Calculated properties

When NiCu5 (010) in Amm2 (3.8-Å-thick slab) is calculated with DFT (r2SCAN), the γ_surf is 1.92 J m⁻².
We ran DFT (PBEsol) on InAl8 (100) in I4/mmm (4.4-Å-thick slab) and found that its γ_surf is 1.10 J m⁻².
When beryllium diphosphide (001) in P41212 (8.5-Å-thick slab) is calculated with MS2 (remark: doubtful: it includes the strain energy of another functional's geometry), the γ_surf is 0.83 J m⁻².
When ScNbC2 (11-20) in P63/mmc (6.4-Å-thick slab) is calculated with BLYP (remark: doubtful: it includes the strain energy of another functional's geometry), the γ_surf is 2.34 J m⁻².
When PdNi3 (010) in C2/m (3.9-Å-thick slab) is calculated with DFT (PBEsol), the γ_surf is 2.36 J m⁻².
We ran vdW-DF3-opt2 on germanium disulfide (010) in Fdd2 (9.4-Å-thick slab) (remark: doubtful: it includes the strain energy of another functional's geometry) and found that its γ_surf is 0.32 J m⁻².
When ScRh2Si2 (100) in I4/mmm (7.9-Å-thick slab) is calculated with PET-OMAD-S (machine-learned potential), the γ_surf is 2.14 J m⁻².
When RbTlAu2I4 (010) in I222 (8.5-Å-thick slab) is calculated with PET-MAD-S 1.6 (machine-learned potential), the γ_surf is 0.11 J m⁻².
When the (11-20) surface of YAuSi in P63mc (4.3 Å film) is calculated with HISS+SOC (remark: doubtful: it includes the strain energy of another functional's geometry), the γ_surf is 1.46 J m⁻².
When the (10-10) surface of Sn2NiF6 in P-3 (5.1 Å film) is calculated with hybrid DFT (HSE06), the γ_surf is 0.10 J m⁻².
When Sc4C2SSe (11-20) in P-6m2 (5.2-Å-thick slab) is calculated with DFT (r2SCAN), the γ_surf is 1.79 J m⁻².
When perovskite strontium hafnium sulfide (100) in Pnma (3.5-Å-thick slab) is calculated with r²SCAN+D3(BJ)+SOC, the γ_surf is 1.13 J m⁻².
When melilite-type Ba2CuGe2O7 (100) (4.2-Å-thick slab) is calculated with PBEsol+U (remark: doubtful: it includes the strain energy of another functional's geometry), the γ_surf is 0.84 J m⁻².
We ran DFT (r2SCAN) on EuRu2As2 (101) in I4/mmm (11.6-Å-thick slab) (remark: doubtful: it includes the strain energy of another functional's geometry) and found that its γ_surf is 1.44 J m⁻².
When CaIr2Zn4 (101) in I4/mmm (4.1-Å-thick slab) is calculated with DFT (r2SCAN), the γ_surf is 1.42 J m⁻².
When the (100) surface of MoIr2 in Pnma (4.8 Å film) is calculated with HSEsol (remark: doubtful: it includes the strain energy of another functional's geometry), the γ_surf is 3.41 J m⁻².
We ran r²SCAN+rVV10 on Fr2NaFeCl6 (110) in Fm-3m (14.6-Å-thick slab) (remark: doubtful: it includes the strain energy of another functional's geometry) and found that its γ_surf is 0.32 J m⁻².
We ran hybrid DFT (HSE06) on Mg3Ga (11-20) in P-6m2 (6.4-Å-thick slab) (remark: doubtful: it includes the strain energy of another functional's geometry) and found that its γ_surf is 0.70 J m⁻².
We ran DFT (r2SCAN) on Hf3RhCo2 (110) in P4/mmm (8.9-Å-thick slab) and found that its γ_surf is 1.99 J m⁻².
We ran DFT (PBEsol) on Au3Ag3Ga (10-10) in P63/m (13.1-Å-thick slab) and found that its γ_surf is 1.06 J m⁻².
We ran vdW-DF2 on the (010) surface of BaCu2Al in Pmmn (10.4 Å film) and found that its γ_surf is 0.80 J m⁻².
We ran DFT (PBEsol) on Fe2Pt (001) in I41/amd (11.3-Å-thick slab) and found that its γ_surf is 2.24 J m⁻².
When Ru3CoNi2 (010) in Cm (5.2-Å-thick slab) is calculated with DFT (PBEsol), the γ_surf is 3.07 J m⁻².
When Ag8In3 (100) in C2/m (9.0-Å-thick slab) is calculated with OFR2 (remark: doubtful: it includes the strain energy of another functional's geometry), the γ_surf is 1.01 J m⁻².